DFT (PBEsol) run on ZnGaAl [R-3m], (0001) surface, 13.8 Å film finished: work function = 4.31 eV
WC run on Mg-Pb compound MgPb, thin film exposing the (100) face, thickness t ≈ 11 Å (ordered-cell indices), In substitution at the outermost Mg sites finished: work function = 3.74 eV
DFT (PBE) run on Rh-Co compound RhCo2, thin film exposing the (001) face, approximately 12 Å thick, {110} in cubic notation, with platinum replacing the outermost cobalt finished: work function = 5.25 eV
revPBE run on (11-20)-oriented hexagonal WN surface [P-6m2], slab thickness = 7.2 Å finished: work function = 4.16 eV; vs experiment: WN (phase not stated): work function 5 eV (capacitor top electrode material)
DFT (PBEsol) run on (11-20)-oriented trigonal Au-Cu-Sn compound AuCuSn2 surface [P-3m1], slab thickness = 6.5 Å finished: work function = 4.45 eV
DFT (PBEsol) run on (110)-oriented tetragonal Ta-V-Ru compound TaVRu2 surface [P4/mmm], slab thickness = 8.3 Å finished: work function = 4.80 eV
optB88-vdW run on NbSi2, (0001) film, about 9 Å thick finished: work function = 4.21 eV
DFT-LDA run on (11-20)-oriented hexagonal magnesium yttrium carbide MgY2C2 surface [P-6m2], slab thickness = 3.7 Å finished: work function = 3.21 eV
DFT (PBEsol) run on (001)-oriented orthorhombic CrNb2CN2 surface [Immm], slab thickness = 4.6 Å finished: work function = 3.76 eV
DFT (PBEsol) run on (001)-oriented B20 PtGa surface, slab thickness = 7.5 Å finished: work function = 4.74 eV
DFT (PBE) run on NiSe [R3m], (11-20) surface, 19.7 Å film finished: work function = 4.89 eV
DFT (PBE) run on NbW3 [Cmmm], (010) surface, 9.0 Å film finished: work function = 4.78 eV
DFT (PBE) run on (010)-oriented monoclinic calcium zirconium cobalt silicide CaZrCo4Si4 surface [C2/m], slab thickness = 3.8 Å finished: work function = 4.24 eV
DFT (PBEsol) run on (100)-oriented orthorhombic nickel gallium arsenide Ni2GaAs surface [Pmn21], slab thickness = 3.4 Å finished: work function = 4.58 eV
DFT (PBE) run on tungsten telluride WTe2, I on the Te site (ITe) in a sheet, substitution level 1/24 (remark: doubtful) finished: work function = 3.49 eV
DFT (PBEsol) run on (11-20)-oriented rhombohedral Cu-Zn compound CuZn surface [R-3m], slab thickness = 3.9 Å finished: work function = 3.69 eV
DFT-LDA run on Pb, (0001) film, about 15 Å thick, with Ge for the outermost Pb finished: work function = 4.58 eV
DFT (r2SCAN) run on Ru, (0001) film, about 9 Å thick, with Pt for the outermost Ru finished: work function = 5.43 eV
DFT (r2SCAN) run on (001)-oriented monoclinic ordered W0.6Mo0.4 surface [C2/m], slab thickness = 5.0 Å finished: work function = 3.80 eV
DFT (PBEsol) run on HfNbCN [R3m], (11-20) surface, 7.9 Å film finished: work function = 3.48 eV
DFT (r2SCAN) run on W, thin film exposing the (110) face, ~13 Å thick finished: work function = 4.88 eV
DFT (PBEsol) run on (010)-oriented orthorhombic platinum nickel silicide PtNiSi2 surface [Pmc21], slab thickness = 11.6 Å finished: work function = 4.75 eV
WC run on (11-20)-oriented rhombohedral Li-Mg-Au-Ga compound Li4Mg2AuGa surface [R3m], slab thickness = 6.9 Å finished: work function = 3.32 eV
revPBE run on HfMoN2 [P-6m2], (11-20) surface, 7.3 Å film finished: work function = 3.54 eV